DFT results

Formula; Symmetry; Functional; Calculated band gap [eV]
KNa₂HfCl₈; P2/m; HSE06; 1.7
BaZnSi3O8; P-1; HSE06; 6.0